| compound | symmetry | system | theory | remark | result |
|---|---|---|---|---|---|
| c-In2O3 | - | substitutional bismuth on the indium site, Wyckoff 24d, CN = 6 (O), d_avg = 2.19 Å | DD-RSH-CAM | - | closest bismuth–oxygen distance, charge state +2 2.07 Å; Bi displacement from the ideal lattice site, charge state +2 0.04 Å; closest bismuth–oxygen distance, charge state 0 2.25 Å; Bi displacement from the ideal lattice site, charge state 0 0.04 Å |
| wurtzite ZnO | P63mc | substitutional bismuth on the zinc site | DD-RSH-CAM | this charge state isn't settled | closest bismuth–oxygen distance, charge state +3 1.96 Å; Bi displacement from the ideal lattice site, charge state +3 0.07 Å; closest bismuth–oxygen distance, charge state +2 2.08 Å; Bi displacement from the ideal lattice site, charge state +2 0.00 Å |
| monoclinic HfO2 | P21/c | substitutional bismuth on the hafnium site | r2SCAN | - | closest bismuth–oxygen distance, charge state +1 2.09 Å; Bi displacement from the ideal lattice site, charge state +1 0.03 Å |
| ZnInGaO4 | R3m | substitutional bismuth on the zinc site | r2SCAN | - | closest bismuth–oxygen distance, charge state +3 2.03 Å; Bi displacement from the ideal lattice site, charge state +3 0.06 Å; closest bismuth–oxygen distance, charge state +2 2.12 Å; Bi displacement from the ideal lattice site, charge state +2 0.01 Å; closest bismuth–oxygen distance, charge state +1 2.20 Å; Bi displacement from the ideal lattice site, charge state +1 0.05 Å |
| alpha-quartz SiO2 | P3221 | substitutional bismuth on the silicon site | HSE06 | - | closest bismuth–oxygen distance, charge state -3 2.14 Å; Bi displacement from the ideal lattice site, charge state -3 0.86 Å |
| rocksalt MgO | - | substitutional bismuth on the magnesium site | HSE06 | - | closest bismuth–oxygen distance, charge state +3 2.07 Å; Bi displacement from the ideal lattice site, charge state +3 0.00 Å; closest bismuth–oxygen distance, charge state +2 2.17 Å; Bi displacement from the ideal lattice site, charge state +2 0.01 Å; closest bismuth–oxygen distance, charge state +1 2.26 Å; Bi displacement from the ideal lattice site, charge state +1 0.00 Å |